DFT results

DFT (LDA) predicts that rutile vanadium(IV) oxide (+2% axial strain along [110] at fixed cross-section) has a net magnetic moment μ of 0.31 μ_B/atom.

r²SCAN+rVV10 gives CdMnFr2BrCl5 [Cm] an enthalpy of formation of -1.89 eV atom⁻¹.

DFT-PBEsol gives wurtzite magnesium selenide (ε_biax = -1% in the (0001) plane) a cell volume per atom of 25.9 Å³ per atom.

WC predicts that Zn2HgSeTe2 [Imm2] (remark: doubtful: the gap is so narrow that the bands may be inverted) has a direction-averaged hole mass mh (harmonic mean) of 0.076 mₑ.

DFT-PBEsol predicts that In2GaAl2As5 [Imm2] has an enthalpy of formation of -0.30 eV atom⁻¹.

DFT-PBEsol predicts that NbLaSi3 [P6_3/mmc] (remark: without LO-TO splitting) has a maximum zone-center phonon frequency (no LO-TO splitting) of 474 cm^-1.

DFT (r2SCAN) gives Cu2Co3W [P4/mmm] (remark: doubtful: it relaxed to a cell whose proportions differ from the given one's by over 8%) a density of states within about 0.4 eV of the Fermi energy of 0.657 states/eV per atom, a spin polarization P close to the Fermi level of -33.35 %, a frequency of the highest optical mode at Γ in the computed cell of 270.6 cm^-1 and a highest spin magnetic moment among all atomic sites of 2.014 Bohr magnetons.

When unstrained BeTe (F-43m) is measured, the band gap is 2.8 eV (indirect). r²SCAN0 gives B3 beryllium telluride (shear strain of +2.25% between the [110] and [001] directions) a computed energy gap of 3.47 eV.

r²SCAN+D3(BJ) predicts that TiHfS4 [P-3m1] has a cell volume per atom of 20.7 Å³ per atom.

optB88-vdW predicts that LaNiSb [P63/mmc] has an enthalpy of formation of -0.77 eV atom⁻¹.

PET-OMat-S (machine-learned potential) gives Sn3AlC3N [Pm] an enthalpy of formation of 0.36 eV atom⁻¹.

DFT (r2SCAN) gives MgCaBa [I4mm] (ε_biax = +1% in the (110) plane) a density of states within about 0.2 eV of the Fermi energy of 1.058 states/eV per atom, a mean Fermi velocity ⟨vF⟩ of 3.369 10⁵ m/s, an elastic strain energy of 1.101 meV atom⁻¹ and a mean in-plane stress (negative in compression) of 0.380 GPa.